Computed values

At the r²SCAN+rVV10 level, WF6 adsorbed on methyl-terminated amorphous SiO2 with residual OH (2.8 Si-CH3 and 1.4 OH per nm²), a model of SiOCH (A = 1.45 nm² per cell) (remark: one patch of a glass that a learned potential made; the slab may have a lower form) shows a change in surface dipole moment per simulation cell upon adsorption (positive when its positive end faces outward) of -0.05 e Å, a ΔZPE for adsorption of 0.02 eV and an entropy change upon adsorption within the harmonic approximation, T = 250 °C, p = 1 bar of -147 J/(mol K).

According to r²SCAN+rVV10, dicarbonyl(cyclopentadienyl)cobalt adsorbed on clean ruthenium (0001) surface (A = 1.01 nm² per cell) has a change in surface dipole moment per simulation cell upon adsorption (positive when its positive end faces outward) of 0.48 e Å, a work function change upon adsorption of -0.89 eV, a ΔZPE for adsorption of -0.05 eV and an entropy change upon adsorption within the harmonic approximation, T = 250 °C, p = 1 bar of -219 J/(mol K).

According to r²SCAN+rVV10, (1,3-cyclohexadiene)(p-cymene)ruthenium adsorbed on β-Si3N4(0001) surface terminated with 6.0 OH nm⁻² and 6.0 NH nm⁻² (A = 1.50 nm² per cell) (remark: the slab has a lower form) has a change in surface dipole moment per simulation cell upon adsorption (positive when its positive end faces outward) of 0.77 e Å, a ΔZPE for adsorption of 0.04 eV and an entropy change upon adsorption within the harmonic approximation, T = 250 °C, p = 1 bar of -205 J/(mol K).

At the r²SCAN+rVV10 level, 1-octanethiol adsorbed on amorphous Al2O3 with 7.2 OH per nm² (2.22 nm² cell) (remark: one patch of a glass that a learned potential made; the slab has a lower form) shows a change in surface dipole moment per simulation cell upon adsorption (positive when its positive end faces outward) of 0.39 e Å, a ΔZPE for adsorption of 0.06 eV and an entropy change upon adsorption within the harmonic approximation, T = 250 °C, p = 1 bar of -218 J/(mol K).

According to r²SCAN+rVV10, benzenethiol adsorbed on a-HfO2 with an OH site density of 6.7 sites/nm² (A = 1.19 nm² per cell) (remark: one patch of a glass that a learned potential made) has a change in surface dipole moment per simulation cell upon adsorption (positive when its positive end faces outward) of 0.12 e Å, a ΔZPE for adsorption of 0.04 eV and an entropy change upon adsorption within the harmonic approximation, T = 250 °C, p = 1 bar of -181 J/(mol K).

At the r²SCAN+rVV10 level, tetrakis(dimethylamido)zirconium adsorbed on clean molybdenum (110) surface (A = 1.12 nm² per cell) (remark: crowded by its periodic images) shows a change in surface dipole moment per simulation cell upon adsorption (positive when its positive end faces outward) of 1.03 e Å, a work function change upon adsorption of -1.70 eV, a ΔZPE for adsorption of 0.02 eV and an entropy change upon adsorption within the harmonic approximation, T = 250 °C, p = 1 bar of -298 J/(mol K).